Within r2SCAN, Sr₅Ga₅Si [P6̄m2, no. 187] is found to have an interband ε_2 at 0.5 eV of 17, an interband ε_2 at 0.75 eV of 16, an interband ε_2 at 1 eV of 18, an interband ε_2 at 1.25 eV of 27, an interband ε_2 at 1.5 eV of 31 and an interband ε_2 at 2 eV of 21. Within r2SCAN, Ga₂MoO₆ [P4₂/mnm, no. 136] is found to have an energy separation between the two highest valence bands of 0.33 eV. Cs₂MnGaH₆ [P3̄m1, no. 164] was studied in r2SCAN, where its E_form equals -0.19 eV/atom. KZn₂NpCl₈ [R3̄, no. 148] was studied in r²SCAN+U, where its Bader partial charge averaged over K sites equals 0.92 e, its Bader partial charge averaged over Zn sites equals 1.18 e, its Bader partial charge averaged over Np sites equals 2.15 e and its Bader partial charge averaged over Cl sites equals -0.68 e. Within r2SCAN, La₂NiRh₃ [R3̄m, no. 166] is found to have a La 5d projected DOS at the Fermi level (states/eV per La atom) of 0.28, a La 4f projected DOS at the Fermi level (states/eV per La atom) of 0.046, a Ni 3d projected DOS at the Fermi level (states/eV per Ni atom) of 0.71 and a Rh 4d projected DOS at the Fermi level (states/eV per Rh atom) of 0.48. Hg₂(H₂S)(SH) [P1, no. 1] was studied in r²SCAN+rVV10, where its absorption cross section per unit volume of a small sphere in water from 400 to 700 nm equals 11 μm²/μm³ and its absorption cross section per unit volume of a small sphere in water from 700 to 1350 nm equals 14 μm²/μm³. CrVO4-type thallic phosphate was studied in r2SCAN, where its mean Bader basin volume V_Bader of Tl equals 15.2 Å³, its mean Bader basin volume V_Bader of P equals 2.9 Å³ and its mean Bader basin volume V_Bader of O equals 15.1 Å³. Within r2SCAN, YPd₂Zn₂ [P2₁/m, no. 11] is found to have a width of the energy range where the principal components of Re ε differ in sign of 0.00 eV and a mean ε2 over 800–2500 nm (interband only, no Drude term) of 36. Within r²SCAN+U, MgCrP₂O₇ [C2, no. 5] is found to have a T_N of 4.8 K, a T_MF of 6.6 K, a Curie–Weiss temperature of 2.9 K, an energy span of the magnon dispersion of 1.5 meV, a speed of the fastest magnons of 0.31 km s⁻¹ and a magnon velocity (minimum) of 0.11 km s⁻¹. Within r2SCAN, Na₂TiTe₃O₁₂ [C2/m, no. 12] is found to have an effective mass of electrons at an angle of 4° to [101̄] of 0.47 mₑ, an electron effective mass m_e* along the b direction of 0.57 mₑ and an effective mass of electrons at an angle of 23° to the normal of the ab plane of 0.64 mₑ. La₂FeGa₁₀ [I4/mmm, no. 139] was studied in r2SCAN, where its mean Bader basin volume V_Bader of La equals 23.1 Å³, its mean Bader basin volume V_Bader of Fe equals 14.4 Å³ and its mean Bader basin volume V_Bader of Ga equals 19.0 Å³. Sc₂AuZn₃ [Pmm2, no. 25] was studied in r2SCAN, where its mean Bader basin volume V_Bader of Sc equals 11.6 Å³, its mean Bader basin volume V_Bader of Au equals 25.5 Å³ and its mean Bader basin volume V_Bader of Zn equals 18.9 Å³.